Compound  Symmetry  Case  Theory  Remark  Specific surface energy [J/m^2]
ScRuSi  P-62m  (0001) surface  r2SCAN  -  2.28
(100) GaK$_3$Te$_3$ surface  P2$_1$/c  -  r2SCAN+rVV10  -  0.22
(021) SnAu$_2$Se$_3$ surface  Cc  -  r2SCAN+rVV10  -  0.33
(131) Sc$_4$TeS$_2$ surface  Cmcm  -  PBEsol  -  0.94
(130) MoTi$_4$Te$_4$ surface  I4/m  -  r2SCAN  -  0.34
MgInGaO4  P4122  (210) surface  r2SCAN  -  1.55
(001) HfTe$_3$ surface  P2$_1$/m  -  optB86b-vdW  -  0.22
Y3RuO7  C2221  (110) surface  r2SCAN  may be polar  1.25
(10-16) TiNi$_2$Si surface  P6$_3$/mmc  spin polarisation off  r2SCAN  -  2.48
Sc2RuRh  Fm-3m  (331) surface  r2SCAN+rVV10  -  2.44
(121) OsMo$_5$Nb$_6$ surface  Immm  -  r2SCAN  -  3.07
(0001) La$_2$CaC surface  P-3m1  -  r2SCAN  -  0.50